Computed values

With DD-PBE0 on HSE06 geometries, we obtain for Na on Zn's site next to Na on Zn's site in wurtzite ZnO (P63mc) (charge -1, spin 1/2, about Cs symmetry, nucleus: Zn with 4 O at 1.94 to 1.98 Å, 1.98 Å from the atom with the most spin, mean of 2 alike) a C_Q(⁶⁷Zn) of 16.7 MHz and a N↑ − N↓ in the atom's Voronoi cell of 0.006 electrons.